vacant Si site near the SiO$_2$/4H-SiC interface, SiO$_2$ on both polar faces, 4H-SiC(0001) Si-face/SiO$_2$, interface no. 1, 0.7 Å on the semiconductor side by HISS (remark: one site in one model; the same calculation in HSE06 missed its lab check) => thermodynamic charge-state transition energy (-2/-3) measured from the valence band top of 4H-SiC 3.25 eV